Calculated properties

r2SCAN+rVV10 run on one Au adatom on defective free-standing monolayer 1T-PtSe2 (one Pt vacancy), where it lands from above (remark: the spin state depends on the k-mesh) finished: Hirshfeld spin moment of Au = 0.19 Bohr magnetons, total spin magnetic moment = 1 Bohr magnetons